crystal	space group	method	E$_{form}$ [eV per atom]
monoclinic Bi$_{5}$Er$_{8}$Pb$_{3}$Te$_{24}$	Cm	r2SCAN+rVV10	-0.92
monoclinic Cs$_{2}$SnTe$_{3}$	C2/m	HSE06+D3	-0.82
tetragonal Be$_{2}$GeP$_{4}$Si	I$\bar{4}$2m	r2SCAN+rVV10	-0.39
cubic Cu$_{2}$F$_{12}$Sr$_{3}$	Ia$\bar{3}$d	DFT (r2SCAN)	-3.01